## rhombohedral BaSrSeTe (R3m), (11-20) face, film thickness 4.6 Å
PBEsol results
valence band maximum below the vacuum level: 4.50 eV

## FH2K2Rb(001) (I4/mmm, no. 139), 8.4 Å film
HSE06 results
valence band maximum below the vacuum level: 4.66 eV

## calcium manganese chloride (CaMnCl6), V_Cl^0 defect in a sheet, 32-atom cell
HSE06 results
valence band maximum below the vacuum level: 8.22 eV

## rhombohedral CdZn$_{2}$S$_{2}$Se (R3m), (11-20) face, film thickness 3.9 Å
r2SCAN+D4 results
valence band maximum below the vacuum level: 6.35 eV

## trigonal Ca$_{2}$PbBr$_{6}$ (P-31m), (10-10) face, film thickness 6.3 Å
HSE06 results
valence band maximum below the vacuum level: 6.90 eV

## hexagonal SnAt$_{2}$ (P6$_{3}$mc), 2D sheet, 2-layer stack
rVV10 results
valence band maximum below the vacuum level: 5.54 eV

## rhombohedral Al$_{4}$NP$_{3}$ (R3m), (11-20) face, film thickness 7.4 Å
LDA results
valence band maximum below the vacuum level: 5.84 eV

## CaAl2Si2-type BaMg2As2 (P-3m1), (11-20) surface, 6.7 Å film
r2SCAN results
valence band maximum below the vacuum level: 3.92 eV

## TiS$_{2}$I$_{2}$, 2D sheet
LDA results
valence band maximum below the vacuum level: 6.06 eV

## hexagonal Rb$_{2}$NaAs (P6$_{3}$/mmc), (11-20) face, film thickness 10.8 Å
r2SCAN+D4 results
valence band maximum below the vacuum level: 2.59 eV

## monoclinic AgAs$_{2}$ (P2$_{1}$/c), (001) face, film thickness 11.6 Å
sX-LDA results
valence band maximum below the vacuum level: 5.21 eV

## orthorhombic CdZnSSe (Pmn2$_{1}$), (110) face, film thickness 14.0 Å
PBEsol+D3 results
valence band maximum below the vacuum level: 5.78 eV

## CoVO4 (C2/m), (001) surface, 5.9 Å film
HISS results
remark: doubtful
valence band maximum below the vacuum level: 8.57 eV

## monoclinic Rb$_{3}$LaCl$_{6}$ (C2/m), (010) face, film thickness 12.0 Å
PBEsol results
valence band maximum below the vacuum level: 7.01 eV

## TlCdInBr$_{6}$, slab cut parallel to the (11-20) plane, ~10 Å thick, outermost Br replaced by Cl
HISS+SOC results
valence band maximum below the vacuum level: 8.10 eV

## tetragonal Cd$_{2}$HgSSe$_{2}$ (I-4m2), (100) face, film thickness 4.3 Å
TASK results
valence band maximum below the vacuum level: 5.68 eV

## monoclinic HfV$_{2}$O$_{6}$ (C2/m), (110) face, film thickness 12.9 Å
r2SCAN results
valence band maximum below the vacuum level: 5.33 eV

## hexagonal PbO (P6$_{3}$mc), 2D sheet, thickness 1 layer
TASK results
valence band maximum below the vacuum level: 4.59 eV

## monoclinic SrCuNiF$_{6}$ (C2), (100) face, film thickness 5.4 Å
r2SCAN results
valence band maximum below the vacuum level: 6.82 eV

## HfWO4 (I41md), (110) surface, 4.8 Å film
r2SCAN results
valence band maximum below the vacuum level: 4.51 eV

## Ti2Pt2GaSb (I-42d), (110) surface, 10.7 Å film
HSE06 results
valence band maximum below the vacuum level: 4.30 eV

## orthorhombic ZnP$_{2}$ (Pna2$_{1}$), (100) face, film thickness 13.8 Å
r2SCAN+D3(BJ) results
valence band maximum below the vacuum level: 5.17 eV

## monoclinic HgZnSSe (Pm), (010) face, film thickness 10.1 Å
vdW-DF2 results
valence band maximum below the vacuum level: 5.93 eV

## orthorhombic CaY$_{2}$Se$_{4}$ (Imma), (110) face, film thickness 14.5 Å
LDA results
valence band maximum below the vacuum level: 5.44 eV